First-principles data

Calculations on a Ta3SeS8(10-1) slab (space group P21/m) with r2SCAN+D3 yield a γ_surf of 0.26 J/m².
Calculations on the (011) surface of Fe2Pd (space group Immm) with r2SCAN yield a γ_surf of 1.83 J/m².
With r2SCAN, we obtain for the (20-21) surface of Zr2S (space group P63/mmc) a γ_surf of 1.75 J/m².
With r2SCAN, we obtain for the (021) surface of Ca3Pd intermetallic (space group Pnma) a γ_surf of 0.61 J/m².
Calculations on the (100) surface of LiLaPt2O4 (space group P42/mmc) with r2SCAN (remark: may be polar) yield a γ_surf of 2.22 J/m².
Calculations on the (01-12) surface of nickel copper aluminum germanide NiCuAl3Ge (space group R3m) (no spin) with r2SCAN yield a γ_surf of 1.37 J/m².
With r2SCAN, we obtain for the (010) surface of GdMnNi2Cu2 intermetallic (space group Cmmm) a γ_surf of 1.74 J/m².
Calculations on the (210) surface of thorium iridium antimonide ThIrSb3 (space group Pbcm) with r2SCAN yield a γ_surf of 0.84 J/m².
Calculations on the (110) surface of osmium aluminum silicide Os4AlSi3 (space group P4/mmm) with r2SCAN yield a γ_surf of 2.19 J/m².
With r2SCAN+rVV10, we obtain for the (11-20) surface of CsTaF6 (space group R-3) a γ_surf of 0.19 J/m².
With r2SCAN+rVV10, we obtain for the (101) surface of silver zinc gallium telluride AgZn2GaTe4 (space group I-42m) a γ_surf of 0.51 J/m².
Calculations on a MgAl3SiP5(501) slab (space group C222) with r2SCAN+rVV10 yield a γ_surf of 1.12 J/m².
Calculations on the (331) surface of tricopper germanide (Cu3Ge) (space group Fm-3m) with r2SCAN yield a γ_surf of 1.08 J/m².
With r2SCAN+rVV10, we obtain for a Tl2Sn2TeS4(021) slab (space group C2/c) a γ_surf of 0.35 J/m².
Calculations on the (01-14) surface of Ta6Mo2FeBe3 (space group P-3m1) with r2SCAN yield a γ_surf of 2.60 J/m².
With r2SCAN+D4, we obtain for a CdI2-type germanium ditelluride(11-22) slab (remark: perhaps lowered by a distortion) a γ_surf of 0.14 J/m².
Calculations on the (22-1) surface of Na2LaSbS4 (space group C2) with r2SCAN+rVV10 yield a γ_surf of 0.52 J/m².
Calculations on a Mg8Cd2SeS9(10-10) slab (space group P3m1) with r2SCAN yield a γ_surf of 0.56 J/m².
Calculations on the (100) surface of MoRe2Os intermetallic (space group Pmm2) with r2SCAN yield a γ_surf of 3.06 J/m².
With r2SCAN, we obtain for the (01-18) surface of titanium tantalum nitride Ti4TaN5 (space group R3m) a γ_surf of 1.81 J/m².
With r2SCAN, we obtain for the (11-20) surface of MgPo (space group R-3m) a γ_surf of 0.36 J/m².
Calculations on the (001) surface of C2H4B7N7 (space group Pm) with r2SCAN+rVV10 yield a γ_surf of 0.10 J/m².
Calculations on the (0001) surface of barium tin antimonide BaSn2Sb2 (space group R-3m) with r2SCAN yield a γ_surf of 0.21 J/m².
Calculations on the (150) surface of Cd2GaSbS2 (space group Cmc21) with r2SCAN+rVV10 yield a γ_surf of 0.54 J/m².
With r2SCAN, we obtain for the (001) surface of zirconium molybdenum nitride Zr2MoN2 (space group P4/nmm) a γ_surf of 1.51 J/m².
With r2SCAN, we obtain for an α-trizinc diphosphide(101) slab (space group P42/nmc) a γ_surf of 0.43 J/m².
Calculations on a CaLaAgSeS2(010) slab (space group Imm2) with r2SCAN yield a γ_surf of 0.51 J/m².
With r2SCAN, we obtain for a monoclinic gadolinium sesquioxide(401) slab a γ_surf of 0.99 J/m².
With r2SCAN, we obtain for the (102) surface of technetium gallium aluminum germanide Tc2GaAlGe2 (space group P4mm) (remark: may be polar) a γ_surf of 2.07 J/m².
Calculations on the (112) surface of LiAg6Au intermetallic (space group P4/mmm) with r2SCAN yield a γ_surf of 0.88 J/m².
With r2SCAN+U, we obtain for the (11-20) surface of iron chromium oxide FeCrO3 (space group R3c) a γ_surf of 1.82 J/m².
Calculations on the (001) surface of bismuth monophosphide (BiP) (space group C2/m) with PBEsol yield a γ_surf of 0.09 J/m².